trigonal Au<sub>2</sub>Ag<sub>7</sub> (space group P-31m)
functional: MACE-MPA-0 (machine-learned potential)
volume per atom: 18.0 Å^3/atom

Ba2Pd4CuSn3 (space group P-4m2), Sr substituting for Ba, 1 in 8
functional: GGA-PBEsol
substitution energy E<sub>sub</sub>: -0.07 eV

tetragonal Mg<sub>4</sub>ZrAg<sub>5</sub> (space group P4/mmm), (110) surface plane, d<sub>slab</sub> = 9.0 Å
functional: HSE06
remark: doubtful
DOS near E<sub>F</sub> (about ±0.2 eV): 0.497 states/eV per atom

Cu3Au-type HfIr<sub>3</sub>
functional: revTPSS
calculated band gap: 0.00 eV

orthorhombic Pt<sub>13</sub>Ni<sub>3</sub> (space group Amm2), gold substituting for nickel (Au<sub>Ni</sub>) (next to 2 Ni and 10 Pt), 1 in every 6 substituted
functional: PBEsol+DMFT
max. long-lived d moment (PM state): 0.518 Bohr magnetons
largest instantaneous d-shell magnetic moment: 1.065 Bohr magnetons

hexagonal Fe<sub>3</sub>Ge, (10-11) surface plane, d<sub>slab</sub> = 15.1 Å
functional: GGA-PBEsol
calculated band gap: 0.00 eV

HfZrNbS6, neutral Hf vacancy in a sheet, 36-atom cell
functional: r²SCAN
distance between the outermost atomic planes: 2.924 Å
mean radial shift ⟨Δr⟩ of the defect's first neighbours (negative if inward): 0.067 Å
greatest distance moved by any host atom: 0.206 Å

Cu₄ScLa (space group P6/mmm)
functional: GGA-PBEsol
E<sub>f</sub>: -0.19 eV/atom